Calculations on magnesium pyrovanadate (Mg₂V₂O₇) (space group C2/m) with SCAN+rVV10 yield a hole mass (harmonic mean over directions) of 2.042 m_e.
With HSE03, we obtain for CoNiP (space group P4/nmm) a theoretical band gap of 0.00 eV.
Calculations on NaHI₂ (space group I4/mcm) with PBEsol yield a formation energy of -0.76 eV per atom.
Calculations on RuAl₂ (space group Fddd) with r²SCAN yield a volume of 13.7 Å³ per atom.
Calculations on Na2GeN2 (space group I4/mmm) (+0.75% biaxial strain in the (100) plane) with HSE06 yield a theoretical band gap of 1.43 eV.
Calculations on HfSi5C6 (space group R3) (-3% biaxial strain in the (0001) plane) with HSE06 yield a theoretical band gap of 2.32 eV.
Calculations on ZrO2 (space group Pca21) (+3.6% shear strain between [001] and [010]) with PBEsol yield an energy relative to the unstrained cell of 3.726 meV/atom and a shear stress of 2.947 GPa.
Calculations on TiSi₂C₃ (space group P3m1) (under 10 GPa pressure) with PBEsol on HSE06 bands+SOC yield a hole mobility at 300 K (mean over directions) of 133.8 cm²/(V s) and a hole mobility at 300 K (along c) of 114.2 cm²/(V s).
With r²SCAN+D3(BJ)-ATM, we obtain for HfPd₂ (space group I4/mmm) a formation energy of -0.82 eV per atom.
With PBEsol+D3(BJ), we obtain for LaAgMg4In (space group P4/mmm) a density of states within about 0.4 eV of the Fermi level of 0.500 states/eV per atom.
With HSE06, we obtain for TiFeNiAl (space group F4̄3m) (remark: doubtful) a magnetic moment of 0.25 μB per atom.
With PBEsol, we obtain for Ga₄PAs₂Sb (space group Pmm2) a shear modulus (Hill average) of 41.60 GPa, a Young's modulus (Hill average) of 103.5 GPa, a Poisson's ratio (Hill average) of 0.244, a Vickers hardness (empirical estimate) of 6.281 GPa and a longitudinal speed of sound in a polycrystal of 4.869 km/s.
Calculations on TiMo₂Pt₂Al₃ (space group P4mm) with r²SCAN-L yield a formation energy of -0.51 eV per atom.
Calculations on ordered Sn₀.₇₅Ge₀.₂₅O₂ (space group P4̄m2) (under 5 GPa pressure) with rigid-ion Morse (force field) yield a volume of 12.2 Å³ per atom.
As measured, unstrained Sn (β-Sn, I41/amd) has a highest zone-centre phonon of 132.5 cm⁻¹ (Γ5 mode, neutron scattering). Calculations on white tin (tin) ([100] axis strained by +1.5%, remaining dimensions unchanged) with r²SCAN (remark: without LO-TO splitting) yield a highest zone-center phonon of 120 cm⁻¹.
Calculations on Mg₂CdO₃ (space group Pmmm) with r²SCANh yield a theoretical band gap of 2.61 eV.